Calculated properties

ordered Hg0.5Cd0.5S(010) slab (Pmn2_1), CdS-terminated, with CdS beneath, from the bulk band edges by HSE → E_vac − E_CBM 5.18 eV
RbBF4 (Pnma), (100) surface, ending in F (out of 3 F) over B, 2 F (out of 3 F) and F, from the bulk band edges by HSE → ionization potential (IP) 11.27 eV